Simulation summary

a free-standing (101) film of 6 cation layers cut from tetragonal (P42/nmc) ZrO2, indexed on a 3.6 × 3.6 × 5.2 Å cell, with 2 H2O taken up on each face, doped with 2 La for Zr and 1 O vacancy per 45 Å² cell, dopants in the middle layers / one-shot HSE06 on r2SCAN+rVV10 orbitals and geometries (remark: not checked against measurements) / La solution energy with hexagonal La2O3 as reactant and monoclinic ZrO2 as product: -0.019 eV per La